Calculated properties

* hexagonal YPt2Cu3 (P6/mmm, No. 191): DFT-r2SCAN volume 15.9 Å³ per atom